{"formula": "monoclinic W2NbS6", "sg": "Cm", "case": "sheet, 1 layer", "xc": "PBE+D3(BJ)", "work function [eV]": 5.74}
{"formula": "orthorhombic NiPtGeSi", "sg": "Pmn2_1", "case": "(100) surface plane, 3.5 Å film", "xc": "PBEsol", "work function [eV]": 4.86}
{"formula": "orthorhombic W2Ta", "sg": "Fmmm", "case": "(001) surface plane, 13.6 Å film", "xc": "r2SCAN", "work function [eV]": 4.92}
{"formula": "HfNbC2", "sg": "P-6m2", "case": "(11-20) surface, 4.8 Å film", "xc": "r2SCAN", "work function [eV]": 3.61}